Simulation summary

With PBEsol on HSE06 geometries, we obtain for a carbon–silicon divacancy (V(C)–V(Si)) in β-SiC (3C polytype, charge -1, spin 1/2, about Cs symmetry, nucleus: C with 4 Si at 1.88 to 1.91 Å, 2.94 Å from the atom with the most spin) a ¹³C isotropic hyperfine parameter a_iso of 12.2 MHz, a ¹³C anisotropic hyperfine parameter b (A∥ = a + 2b) of 3.26 MHz and a net unpaired spin inside the atomic Voronoi polyhedron of 0.031 electrons.